First-principles data

MACE-MPA-0 (machine-learned potential) predicts that PtPdZr2Ge2 (space group No. 26) has a cell volume per atom of 17.4 A^3/atom.
rev-vdW-DF2 gives HgSiS (space group No. 156) an a of 3.310 Å, a c-axis length of 7.427 Å, a volumetric mass density of 6.144 g/cm³ and a mean nearest-neighbour (NN) spacing of 2.654 Å.
PET-MAD-S 1.6 (machine-learned potential) predicts that ZrHf5Se8 (space group No. 1) (uniaxial [001] strain of -0.5%) has a total energy per atom referenced to zero strain of 0.208 meV per atom and a uniaxial normal stress (compression negative) of -0.637 GPa.
DFT-HSE06 predicts that Hg2Mg3SeTe4 (space group No. 160) has a theoretical energy band gap of 1.19 eV.
DFT-PBEsol gives CrPbF6 (space group No. 139) (at the lattice parameters of PbMoF6) a magnetization M of 0.25 Bohr magnetons per atom.
DFT-r2SCAN predicts that Zn2Ba2PAsO (space group No. 8) (remark: doubtful) has a hole effective mass (harmonic mean over directions) of 0.504 mₑ.
DFT-r2SCAN gives AuNi3O (space group No. 221) an a of 3.837 Å, a volumetric mass density of 11.44 g/cm³ and a mean nearest-neighbour (NN) spacing of 2.077 Å.
r2SCAN+SOC predicts that Pt8Rh (space group No. 139) (+1.5% uniaxial deformation along [001], cell otherwise fixed) has a DOS near EF (about ±0.2 eV) of 1.687 states/eV per atom, a total energy per atom referenced to zero strain of 3.748 meV per atom and a uniaxial normal stress (compression negative) of 4.975 GPa.
SevenNet-l3i5 (machine-learned potential) predicts that Ge5Si4C (space group Imm2) has a cell volume per atom of 19.6 A^3/atom.
SOGGA11 gives Ti2TaAl3 (space group Cmmm) a cell volume per atom of 16.8 A^3/atom.
DFT (LDA) gives TiMo3SSe7 (space group Cm) a DOS near EF (about ±0.4 eV) of 0.376 states/eV per atom.
When AsS (realgar, P21/c) is measured, the density is 3.48 g/cm³ (mineral specific gravity). r2SCAN+D3(BJ) predicts that AsS (space group P63mc) has a volumetric mass density of 3.687 g/cm³, a mean nearest-neighbour (NN) spacing of 2.227 Å, an a of 4.664 Å, a c-axis length of 5.115 Å and a min. NN distance for As of 2.227 Å.